Computed values

Cd4Zn2SeS5 (P3m1, trigonal)
functional: MACE-MPA-0+D3(BJ) (machine-learned potential)
volume per atom: 23.8 Å³/atom